DFT results

compound & case & theory & remark & IR intensity per cell from the dynamic dipole normal to the surface [km/mol] \\
\hline
otherwise H-covered Si(110) & band of the bend of SiH bonded to Si (mixed with the bend of SiH bonded to three Si; one mode per cell) at the reacting site after the step SiH2Cl* → SiH* + HCl(g) (at two bonded surface atoms (Si-SiH2Cl and Si-H)), 1.3 nm² cell & rev-vdW-DF2 & not checked against measurements; the product may have lower forms & 3.0 \\
amorphous SiO2 with 4.1 OH per nm² & band of the antisymmetric Si-O stretch of O bonded to two Si (mixed with the rock of CH3 bonded to N; one mode per cell) at the reacting site after the step O-H* + SiMe3(NMe2) → O-SiMe2(NMe2)* + CH4, 1.5 nm² cell & DFT (PBEsol) & not checked against measurements; one small patch, and a learned potential made the glass; the product may have lower forms & 210 \\